Calculated properties

| Compound | Theory | Mass per unit volume [g cm⁻³] | Energy relative to the most stable decomposition products [meV/atom] | Atomisation energy per atom [eV/atom] | experiment |
|---|---|---|---|---|---|
| triclinic BiNbO4 | DFT (r2SCAN) | 7.36 | 8 | 5.64 | BiNbO4 (phase not stated): density = 7.297 g/cm³ (from XRD lattice parameters) |